When HfZr2N3 (space group P-3m1) is calculated with SevenNet-l3i5 (machine-learned potential), the enthalpy of formation is -1.75 eV per atom.

When SnSi₄C₅ (space group P3m1) (-3% uniaxial strain along [1-100]) is calculated with GGA-PBE (remark: doubtful: the gap is so narrow that the bands may be inverted), the hole conductivity effective mass (directional harmonic mean) is 0.590 m_e.

When Ru₂SrBaO₆ (space group Pmma) (Pmma order with 67% unlike pairs) is calculated with MACE-MPA-0 (machine-learned potential), the atomic volume is 13.0 Å³ per atom.

When HfTa₂ZrN₄ (space group Cmmm) (at 3 GPa) is calculated with PW91, the electronic density of states near the Fermi level (within about 0.2 eV) is 0.379 states/eV per atom.